Compound & Space group & Case & Functional & Remark & Surface energy per unit area [J/m2] \\
\hline
intermetallic IrCo$_2$Al & #123 & (110) face, 9.2 Å thick & r2SCAN & - & 1.81 \\
MnFe2Ni & P4mm & (110) surface, 5.2 Å film & HSE06 & doubtful: it includes the strain energy of another functional's geometry & 0.55 \\
ordered Si$_{1.5}$Ge$_{0.5}$C & #31 & (100) face, 4.7 Å thick & r2SCAN & - & 2.01 \\
Hf$_5$MnSb$_2$ (hafnium manganese antimonide) & #140 & (101) face, 4.9 Å thick & SevenNet-l3i5 (machine-learned potential) & - & 1.01 \\
intermetallic SrAg$_5$In & #119 & (100) face, 3.6 Å thick & HSE06 & doubtful: it includes the strain energy of another functional's geometry & 0.77 \\
LaScNiP$_2$ (lanthanum scandium nickel phosphide) & #186 & (10-10) face, 13.8 Å thick & r2SCAN & - & 1.86 \\
intermetallic Ir$_4$Pt$_5$ & #139 & (100) face, 16.5 Å thick & PET-OMat-S (machine-learned potential) & - & 2.09 \\
GdNi$_4$As$_2$ (gadolinium nickel arsenide) & #136 & (100) face, 10.8 Å thick & HSE06 & doubtful: it includes the strain energy of another functional's geometry & 1.19 \\
Rb$_4$Hg$_2$O (rubidium mercury oxide) & #12 & (010) face, 10.7 Å thick & PBEsol & - & 0.19 \\
LaNi$_4$Si$_2$ (lanthanum nickel silicide) & #140 & (101) face, 12.8 Å thick & HSEsol & doubtful: it includes the strain energy of another functional's geometry & 1.78 \\
CdCN2 & R-3m & (11-20) surface, 5.3 Å film & r2SCAN+D3(BJ) & - & 0.72 \\
intermetallic CrCo$_5$ & #38 & (010) face, 4.9 Å thick & MACE-MPA-0 (machine-learned potential) & - & 2.60 \\
intermetallic Mg$_6$Pt$_2$Ag & #164 & (10-10) face, 8.0 Å thick & PBEsol & - & 1.12 \\
Mg2RhAu & P4/mmm & (110) surface, 9.1 Å film & PBEsol & - & 1.33 \\
Rb$_2$MgClBr$_3$ & #71 & (100) face, 12.5 Å thick & r2SCAN+D3(BJ) & - & 0.29 \\
HfZr$_2$NbN$_4$ (hafnium zirconium niobium nitride) & #123 & (110) face, 6.7 Å thick & HSE03 & doubtful: it includes the strain energy of another functional's geometry & 1.51 \\
intermetallic Ta$_5$Pt & #12 & (100) face, 14.4 Å thick & HSE06 & doubtful: it includes the strain energy of another functional's geometry & 3.73 \\
Li$_2$CaAg$_2$P$_2$ (lithium calcium silver phosphide) & #166 & (10-11) face, 3.6 Å thick & PBEsol & - & 1.21 \\
CsAlSe$_2$ (cesium aluminum selenide) & #15 & (001) face, 16.6 Å thick & r2SCAN & - & 0.46 \\
Al$_{6}$Cu$_{2}$CoRh & P3m1 & (11$\bar{2}$0) facet, 8.1 Å film & r2SCAN & - & 1.63 \\
Ga$_2$SiSe & #122 & (110) face, 4.0 Å thick & optPBE-vdW & doubtful: it includes the strain energy of another functional's geometry & 0.58 \\
intermetallic TiIr$_2$In & #123 & (110) face, 8.4 Å thick & HSE06 & doubtful: it includes the strain energy of another functional's geometry & 2.11 \\
ordered Hf$_{0.5}$Ti$_{0.5}$Si$_2$ & #51 & (110) face, 7.6 Å thick & LDA & doubtful: it includes the strain energy of another functional's geometry & 2.03 \\
Cs$_2$ThCl$_6$ (cesium thorium chloride) & #225 & (111) face, 18.5 Å thick & PBEsol & - & 0.04 \\